We ran PBEsol ΔSCF on r²SCAN+rVV10 geometries on a W atom (bonded to 4 N, and to O of the surface) of intact adsorbed W(NtBu)2(NMe2)2 on clean MgO(100) (adsorbed at a surface density of 0.57 × 10¹⁴ per cm²) (remark: not checked against measurements; less sure for a transition metal in a compound) and found that its core-level W 4f7/2 binding-energy shift (relative to W bonded to 4 N in gaseous W(NtBu)2(NMe2)2) is -0.22 eV.